Compound, Case, Theory, Remark, Splitting of the top two valence bands at K [meV], Mean electrostatic potential at the upper layer's atoms minus the lower's [mV]
bilayer of H-MoSTe (Te-Mo-S from the bottom) on H-MoSTe (S-Mo-Te from the bottom) in AbA BcB stacking, "sites lettered from the bottom, anions in capitals", HSE06 on r²SCAN+rVV10 geometries, not checked against measurements, 32, -16.3